Calculated properties

| compound | system | theory | remark | net number of N atoms deposited per unit area per cycle at 100 °C [atoms/nm²] | net number of Ta atoms deposited per unit area per cycle at 100 °C [atoms/nm²] | net number of N atoms deposited per unit area per cycle at 200 °C [atoms/nm²] | net number of Ta atoms deposited per unit area per cycle at 200 °C [atoms/nm²] | net number of N atoms deposited per unit area per cycle at 300 °C [atoms/nm²] | net number of Ta atoms deposited per unit area per cycle at 300 °C [atoms/nm²] |
|---|---|---|---|---|---|---|---|---|---|
| Ta(CH$_{3}$)$_{3}$Cl$_{2}$ → (CH$_{3}$)$_{3}$CNH$_{2}$ thermal ALD cycle for TaN on N-terminated ε-TaN(10$\bar{1}$1) | doses: 10 Pa for 2 s then 100 Pa for 10 s, with 5 s purges | a mean-field microkinetic model on rev-vdW-DF2 (worse than guessing on published processes) | this model missed its lab check; the model lacks some of a nitride's states, so a lack of growth may be false; growth from the precursor alone may be false; the model has no sink for the precursor's carbon, so any that stays limits growth; no growth of TaN, with solid C favoured; that may be false, as this functional puts deposition too far uphill | 0.00 | 0.00 | 0.00 | 0.00 | 0.00 | 0.00 |